compound	case	method	remark	result
bare Mo(110)	reaction TaCl5 → TaCl4* + Cl* at a full inhibitor layer of (dimethylamino)trimethylsilane (bound by SiMe3(NMe2) → SiC5H14N* + ½ H2; 2.0 per nm²), 1.54 nm² cell	rev-vdW-DF2//r²SCAN+rVV10	not checked against measurements; the inhibitors move aside, over an unknown barrier	energy change of reaction from isolated reactants to adsorbed products -3.72 eV
Ru(0001) (clean surface)	reaction [C6H17N2Si]* + HfCp2Cl2 → Cl* + [C6H17N2Si]Hf(C5H5)2Cl* (HfCp2Cl2 = dichlorobis(cyclopentadienyl)hafnium) at a full inhibitor layer of bis(dimethylamino)dimethylsilane (bound by SiMe2(NMe2)2 → SiC6H17N2* + ½ H2; 1.9 per nm²), simulation cell cross-section 1.57 nm²	rev-vdW-DF2//r²SCAN+rVV10	not checked against measurements	energy change of reaction from isolated reactants to adsorbed products 0.46 eV
otherwise H-terminated Si(110)	reaction I* + H* → HI(g) (recombinative desorption) at two bonded surface atoms (Si-I and Si-H), periodic surface cell, 1.25 nm²	HSE06-D3(BJ)//r²SCAN+rVV10	not checked against measurements; other bonds change too	reaction energy including product desorption 3.29 eV; ΔE_r to the adsorbed product state, prior to desorption 2.74 eV; desorption energy E_des (gaseous product) 0.55 eV
the reaction HF* → F* + H* on Si-terminated tetragonal MoSi2(112)	-	r²SCAN+rVV10//rev-vdW-DF2	not checked against measurements	reaction energy relative to isolated adsorbed species, without coadsorbate interactions -2.20 eV
*SiHOCH(CH2N(CH3)2)(CH3) → *SiOCH(CH2N(CH3)2)(CH3) + *H on δ-Ni2Si(100) (Ni-term., b < a < c)	-	RPBE//rev-vdW-DF2	not checked against measurements	reaction energy relative to isolated adsorbed species, without coadsorbate interactions -0.21 eV
Ir(C2H4)(CO)3(ads) → Ir(CO)3(ads) + C2H4(ads) on Ir(111)	-	r²SCAN+rVV10//rev-vdW-DF2	this method puts whole depositions too far uphill; a ligand is bound by another atom than usual	reaction energy relative to isolated adsorbed species, without coadsorbate interactions 0.13 eV
reaction Rh(C2H4)2(Cp)* → Rh(cyclo[CCHCHCHCH])(C2H4)2* + H* on Rh(111)	-	optB88-vdW//rev-vdW-DF2	this method puts whole depositions too far uphill	reaction energy relative to isolated adsorbed species, without coadsorbate interactions -1.64 eV
reaction Ti(CH3CH(CH3)O)(CH3C(CH3)O)* → Ti(CH3CH(CH3)O)* + CH3C(CH3)O* on Si-terminated C49-TiSi2(021) (axes a < c < b)	-	rev-vdW-DF2	this method puts whole depositions too far uphill; the surface itself rearranges	reaction energy relative to isolated adsorbed species, without coadsorbate interactions 0.57 eV
reaction Ti(CH3CH(CH3)O)4(NH)* → Ti(CH3CH(CH3)OH)(CH3CH(CH3)O)3N* on N/Ti-terminated TiN(100)	-	r²SCAN+rVV10//rev-vdW-DF2	this method puts whole depositions too far uphill	reaction energy relative to isolated adsorbed species, without coadsorbate interactions 1.24 eV
SiH2Cl2* dissociation to SiH2Cl* + Cl* over Si-terminated HfSi(210) (lattice constants b < c < a)	-	r²SCAN+rVV10//rev-vdW-DF2	not checked against measurements	reaction energy relative to isolated adsorbed species, without coadsorbate interactions -0.52 eV
dissociation of adsorbed SiHF2 into SiF2* and H* on Si-terminated t-WSi2(112) (tetragonal)	-	r²SCAN+rVV10//rev-vdW-DF2	not checked against measurements	reaction energy relative to isolated adsorbed species, without coadsorbate interactions -0.40 eV
formation of MoOCl3* and NH2* from MoO(NH2)Cl3* on the Mo/N-terminated (001) facet of β-phase Mo2N	-	r²SCAN+rVV10//rev-vdW-DF2	this method puts whole depositions too far uphill	reaction energy relative to isolated adsorbed species, without coadsorbate interactions -0.19 eV
amorphous SiO2 with 4.1 OH per nm²	reaction [C2H3O2]* + Mo(NtBu)2(NMe2)2 → NMe2* + [C2H3O2]Mo(NtBu)2(NMe2) (Mo(NtBu)2(NMe2)2 = bis(tert-butylimido)bis(dimethylamido)molybdenum) at a full inhibitor layer of acetic acid (bound by AcOH + OH* → C2H3O2* + H2O; 3.4 per nm²), less one molecule per cell,, 1.45 nm² cell	HSE06-D3(BJ)//r²SCAN+rVV10	not checked against measurements; one patch of a glass that a learned potential made; the slab has a lower form	energy change of reaction from isolated reactants to adsorbed products -1.03 eV
HCO(ads) → CH(ads) + O(ads) on Si-terminated NbSi2(10-12)	-	rev-vdW-DF2	not checked against measurements; the surface itself rearranges	reaction energy relative to isolated adsorbed species, without coadsorbate interactions -1.84 eV
amorphous Al2O3 with 7.2 OH/nm²	reaction [C2H5O]* + HfCl4 → Cl* + [C2H5O]HfCl3 at a full inhibitor layer of ethanol (bound by EtOH + OH* → C2H5O* + H2O; 5.4 per nm²), simulation cell cross-section 1.11 nm²	rev-vdW-DF2//r²SCAN+rVV10	not checked against measurements; one patch of a glass that a learned potential made; the slab has a lower form	reaction energy including product desorption, relative to the separated reactants -0.33 eV
NiSi(010) surface step CH3C(O)CHC(CH2)O(ad) → CH2C(O)CHC(CH2)O(ad) + H(ad) (Ni/Si-terminated, cell edges b < a < c)	-	optB88-vdW//rev-vdW-DF2	not checked against measurements	reaction energy relative to isolated adsorbed species, without coadsorbate interactions 0.03 eV
bare TiC(100)	reaction BuSH → C4H9S* + H* (by C-H scission; BuSH = butanethiol), 1.21 nm² cell	optB88-vdW//r²SCAN+rVV10	not checked against measurements	energy change of reaction from isolated reactants to adsorbed products 0.05 eV
W(110) (clean surface)	reaction Si(OH)(OtBu)3 → Si(OH)(OtBu)2* + OtBu* (Si(OH)(OtBu)3 = tris(tert-butoxy)(hydroxy)silane), simulation cell cross-section 1.13 nm²	r²SCAN+rVV10	not checked against measurements	annealed-surface reaction energy, separated reactants to adsorbed products -3.33 eV
Cu(111) (clean surface)	reaction [C4H9S]* + MoCl5 → Cl* + [C4H9S]MoCl4 at a full inhibitor layer of butanethiol (bound by BuSH → C4H9S* + ½ H2; 6.1 per nm²), less one molecule per cell,, simulation cell cross-section 1.48 nm²	rev-vdW-DF2//r²SCAN+rVV10	not checked against measurements	reaction energy including product desorption, relative to the separated reactants -0.24 eV
the reaction cyclo[CCCCHCHCH]* → CCHCHCHCC* on Al-terminated Al3Ti(110)	-	r²SCAN+rVV10//rev-vdW-DF2	not checked against measurements	reaction energy relative to isolated adsorbed species, without coadsorbate interactions 0.66 eV
hydrogenated silicon-rich silicon nitride (SRN, a-SiN:H, H atomic fraction 13%) represented by Si52N56H16	reaction Si-H + H2O → Si-OH + H2 of one molecule with one Si-H bond, at one 1.49 Å bond picked for a low transition state and for a low product, with the attacked Si bonded to 2 H and 2 N, and the leaving H to 1 Si	r²SCAN+rVV10	this method missed its lab check on reaction energies; the glass is a bond-switching model	reaction energy (relative to the gas-phase molecule and pristine glass, by-product in the gas phase, negative if exothermic) -1.37 eV
elementary step cyclo[CH2CH2CH2CH2CH2CH2CH2CH]* → cyclo[CH2CH2CH2CH2CH2CH2CHCH]* + H* on the Al/Ir-terminated IrAl(110) surface	-	RPBE//rev-vdW-DF2	not checked against measurements	reaction energy relative to isolated adsorbed species, without coadsorbate interactions -0.76 eV
the reaction CH3C(CH2)CH2* → CH3C(CH)CH2* + H* on Al-terminated Al3Ta(110)	-	RPBE//rev-vdW-DF2	not checked against measurements	reaction energy relative to isolated adsorbed species, without coadsorbate interactions 1.27 eV
the reaction CHCC* → CH* + C2* on Al/Rh-terminated RhAl(110)	-	rev-vdW-DF2	not checked against measurements	reaction energy relative to isolated adsorbed species, without coadsorbate interactions 0.23 eV
amorphous HfO2 with 6.7 OH/nm²	reaction Hf(NMe2)4 → HfC8H24N4(H)* (in which the surface's O-H bond parts, with what it took from the surface in brackets; Hf(NMe2)4 = tetrakis(dimethylamido)hafnium) at a full inhibitor layer of pivalic acid (bound by tBuCOOH + OH* → C5H9O2* + H2O; 3.3 per nm²), simulation cell cross-section 1.19 nm²	r²SCAN+rVV10	not checked against measurements; a product has no bond to the surface, and might desorb; one patch of a glass that a learned potential made	energy change of reaction from isolated reactants to adsorbed products 0.48 eV
the reaction CH3N(CH3)CH2CHN(CH3)CH3* → CH3N(CH3)CH2CHN(CH2)CH3* + H* on Al/Co-terminated CoAl(110)	-	optB88-vdW//rev-vdW-DF2	not checked against measurements	reaction energy relative to isolated adsorbed species, without coadsorbate interactions -0.48 eV
reaction Ru(acac)* → Ru(CH3C(O)CC(CH3)O)* + H* on Al-terminated RuAl(100)	acac: acetylacetonate	rev-vdW-DF2	this method puts whole depositions too far uphill	reaction energy relative to isolated adsorbed species, without coadsorbate interactions 0.70 eV
Si0.5Ge0.5(100)-(2×1), with one H on each dimer atom	reaction Ge-H* + BuSH → Ge-SBu* + H2 (BuSH = butanethiol), 1.22 nm² cell	r²SCAN+rVV10	not checked against measurements; one random arrangement of the alloy	energy change of reaction from isolated reactants to adsorbed products -0.59 eV; reaction energy including product desorption, relative to the separated reactants -0.57 eV; desorption energy E_des of the gas-phase product 0.02 eV
the reaction AlCpI2* → AlI2* + (Cp)* on Al-terminated θ-CuAl2(001)	-	r²SCAN+rVV10//rev-vdW-DF2	this method puts whole depositions too far uphill; an adsorbate has partly split	reaction energy relative to isolated adsorbed species, without coadsorbate interactions -0.07 eV
organosilicate glass (SiCOH) with CH2 as a quarter of its bridges (modelled as Si32C16O48H32)	reaction Si-C + HCl → Si-Cl + H-C of one molecule with one Si-C bond, at one 1.9 Å bond picked for a low product, with the attacked Si bonded to 1 O and 3 C, and the leaving C to 2 H and 2 Si at angles of 108°, 109° and 117° to the bond	r²SCAN on r²SCAN+rVV10 geometries	the same calculation in r2SCAN+rVV10 missed its lab check on reaction energies; the glass is a bond-switching model	reaction energy ΔE referenced to the isolated molecule and the bare glass, negative if favorable -0.85 eV
AlN(10-10) passivated with OH on Al and H on N, one on each top-layer atom	reaction O-H* + HfCl4 → O-HfCl3* + HCl (first ligand exchange), periodic surface cell, 0.93 nm²	HSE06-D3(BJ)//r²SCAN+rVV10	not checked against measurements; other bonds change too	E_rxn (separated products vs. separated reactants) -1.29 eV